Computed values

## monoclinic HfO2 (space group P21/c), F on O's site next to a vacancy of O, charge -2, spin 1/2, on the O site with 4 Hf at a mean 2.20 Å and the O site with 3 Hf at a mean 2.08 Å, about C1 symmetry, nucleus: Hf with 6 O at 2.13 to 2.32 Å, 3.17 Å from the atom with the most spin
DD-PBE0 on HSE06 geometries results
remark: hardly checked against measurements for such a metal; the orbital term is left out, and may be large; the isotropic part lacks core polarization
¹⁷⁷Hf Fermi contact hyperfine interaction: 87.0 MHz
b(¹⁷⁷Hf) in A∥ = a + 2b: 7.67 MHz

## amorphous TiO2 with 4.1 OH per nm², reaction BuSH → SBu* + H* (by S-H scission; BuSH = butanethiol), 1.46 nm² cell, gas at 10 Pa
transition-state theory on HSE06-D3(BJ)//r²SCAN+rVV10 results
remark: r2SCAN+rVV10 missed its lab check on sticking probabilities; one patch of a glass that a learned potential made; with estimated vibrations
log10 of the rate constant from the adsorbed state in s⁻¹ at 250 °C: 8.5

## elementary step SiClF3* → SiClF2* + F* on the Si-terminated (011) surface of MnP-type RhSi (axes b < a < c)
RPBE//rev-vdW-DF2 results
transition-state energy referenced to the vapour-phase reactant: 1.22 eV

## dissociation of adsorbed Ti(NH)F3 into adsorbed TiNF3 and H on the N/Ti-terminated TiN(100) surface
harmonic transition-state theory on optB88-vdW//rev-vdW-DF2 results
remark: the same calculation in rev-vdW-DF2 missed its lab check on barriers
log10 kf(200 °C) in s⁻¹: -2.5
log10 kf(300 °C) in s⁻¹: 0.1
log10 kf(400 °C) in s⁻¹: 2.0
log10 of the reverse rate constant in s⁻¹ at 300 °C, per site at unit coverages: 6.9